DFT results

Q: What does DFT (r2SCAN) give for Cu substituting for Au in AuAg2 (Immm) (1 in 9)?
A: The lattice constant a is 2.865 Å, the lattice constant b is 4.158 Å, the lattice constant c is 8.630 Å, the mean distance from the doped site to its 12 nearest neighbours is 2.854 Å and the change in volume per atom is -1.105 %.

Task: estimate the DSH result for KScIn₂Br₆ (R3).
Answer: calculated widest gap near the Fermi level 4.389 eV and calculated gap between filled and empty levels 4.389 eV

Task: estimate the hybrid DFT (HSE06) result for a selenium dopant on a nitrogen site in Ti₂N (P3̄m1) (sublattice concentration 1/9).
Answer: substitution energy 3.89 eV

Q: What does r2SCAN+D3(BJ)-ATM give for a neutral oxygen interstitial in Ir₄Rh₅ (I4/mmm) (27-site supercell, μ_Rh at the Rh-rich limit)?
A: The formation energy is 2.75 eV.